Simulation summary

compound, case, theory, B–F separation for the bond created by the reaction [Å], Mayer bond order of the B–F bond formed in the reaction
encounter complex for gas-phase conversion of NbH2F3 and BH3 into NbH3F2 and BH2F by ligand exchange, singlet, ωB97X-D3(BJ), 3.06, 0.00